Formula	Case	Functional	Remark	Result
amorphous-phase Y2Si2O7	reaction Si-O + H2O → Si-OH + H-O of one molecule with one Si-O bond, for cleavage of one typical Si–O bond of length 1.64 Å, Si center bound to 4 O, departing O bound to 1 Si and 2 Y, angles at O of 97° and 124° to the bond	r2SCAN+rVV10	a learned potential made the glass; other bonds change too; the highest of 2 saddles; a higher saddle may lie on the way	zero-point correction to the transition-state energy (relative to the free gas and the empty glass) 0.06 eV
amorphous-phase Si2N2O	reaction Si-O + HF → Si-F + H-O of one molecule with one Si-O bond, at one Si–O–Si linkage of 122°, 1.63 Å breaking bond selected for a low-energy saddle point, target Si bonded to 3 O and 1 N, leaving O to 2 Si	r2SCAN+rVV10	a learned potential made the glass; the attacked bond doesn't fully break	zero-point correction to the transition-state energy (relative to the free gas and the empty glass) -0.01 eV; zero-point correction to the reaction energy (from the free gas and the empty glass) 0.12 eV
phosphosilicate glass (PSG) with P:Si = 1:8 (Si32P4O74 model)	reaction P-O + HF → P-F + H-O of one molecule with one P-O bond, one typical site, d(P–O) = 1.56 Å, ∠P–O–Si = 143°, attacked P coordination 4 O, leaving O coordination 1 P + 1 Si	r2SCAN+rVV10	the glass is a bond-switching model; other bonds change too; the highest of 3 saddles; the H passes by way of another atom; a higher saddle may lie on the way	zero-point correction to the transition-state energy (relative to the free gas and the empty glass) 0.05 eV
amorphous-phase InGaZnO4	reaction Zn-O + H2O → Zn-OH + H-O of one molecule with one Zn-O bond, one site chosen for a low-lying TS, bond length 1.97 Å, attacked Zn neighbors: 4 O, leaving O neighbors: 2 Zn + 2 In, angles to the bond: 84°, 113°, 166°	r2SCAN+rVV10	a learned potential made the glass; other bonds change too; the attacked bond doesn't fully break	zero-point correction to the transition-state energy (relative to the free gas and the empty glass) 0.03 eV; zero-point correction to the reaction energy (from the free gas and the empty glass) 0.13 eV
amorphous GeO2	reaction Ge-O + H2O → Ge-OH + H-O of one molecule with one Ge-O bond, at one 1.75 Å bond picked as typical, with the attacked Ge bonded to 4 O, and the leaving O to 2 Ge at an angle of 132° to the bond	r2SCAN+rVV10	a learned potential made the glass; the attacked bond doesn't fully break	zero-point correction to the transition-state energy (relative to the free gas and the empty glass) -0.01 eV; zero-point correction to the reaction energy (from the free gas and the empty glass) 0.11 eV
pristine W(110)	reaction C5H14NSi* + H2O → SiMe3(NMe2) + OH* at a full inhibitor layer of (dimethylamino)trimethylsilane (bound by SiMe3(NMe2) → SiC5H14N* + ½ H2; 2.0 per nm²), 1.48 nm² supercell	r2SCAN+rVV10	-	zero-point correction to the transition-state energy (relative to the separated reactants) -0.01 eV
pristine Ru(0001)	reaction C6H6N* + H2O → aniline + OH* at a full inhibitor layer of aniline (bound by aniline → C6H6N* + ½ H2; 1.9 per nm²), 1.57 nm² supercell	r2SCAN+rVV10	-	zero-point correction to the transition-state energy (relative to the separated reactants) -0.01 eV
clean Si(001)-(2×1) surface with one Ga substituted just below the reaction site	reaction PH3(g) → PH2* + H* (dissociative adsorption) at the two atoms of one dimer (bare Si and bare Si), 2.36 nm² surface cell	r2SCAN+rVV10	-	zero-point correction to the transition-state energy (relative to the separated reactants) 0.00 eV; zero-point correction to the reaction energy (from the separated reactants to the product) 0.06 eV
amorphous-phase Si3N4	reaction Si-N + H2 → Si-H + H-N of one molecule with one Si-N bond, one typical bond, r = 1.74 Å, θ(Si–N–Si) = 93°/145° to it, nearest neighbors of attacked Si: 4 N, of leaving N: 3 Si	r2SCAN+rVV10	a learned potential made the glass; other bonds change too; the attacked bond doesn't fully break	zero-point correction to the transition-state energy (relative to the free gas and the empty glass) 0.14 eV
amorphous-phase TiO2	reaction Ti-O + NH3 → Ti-NH2 + H-O of one molecule with one Ti-O bond, representative scissile bond of 1.82 Å, attacked Ti center 5-fold coordinated by O, departing O 2-fold by Ti with a bond angle of 146°	r2SCAN+rVV10	a learned potential made the glass; other bonds change too; the attacked bond doesn't fully break	zero-point correction to the transition-state energy (relative to the free gas and the empty glass) 0.04 eV; zero-point correction to the reaction energy (from the free gas and the empty glass) 0.14 eV
methylated silica glass (SiCOH) with three Si atoms for every two methyl groups (simulation cell Si27C18O45H54)	reaction Si-CH3 + H2 → Si-H + CH4 of one molecule with one Si-CH3 bond, at one 1.83 Å Si–C linkage selected for a low-energy saddle point, target Si bonded to 3 O and 1 C, leaving C to 3 H and 1 Si, with Si–C–X angles of 110°, 111° and 113°	r2SCAN+rVV10	the glass is a bond-switching model; other bonds change too	zero-point correction to the transition-state energy (relative to the free gas and the empty glass) 0.13 eV
borophosphosilicate glass with three B and two P to 14 Si (modelled as Si28B6P4O75)	reaction P-O + H2O → P-OH + H-O of one molecule with one P-O bond, at one 1.57 Å bond picked as typical, with the attacked P bonded to 4 O, and the leaving O to 1 P and 1 Si at an angle of 127° to the bond	r2SCAN+rVV10	the glass is a bond-switching model; other bonds change too; the highest of 3 saddles; the H passes by way of another atom; rough, as the saddle's unstable mode wasn't resolved; a higher saddle may lie on the way	zero-point correction to the transition-state energy (relative to the free gas and the empty glass) 0.09 eV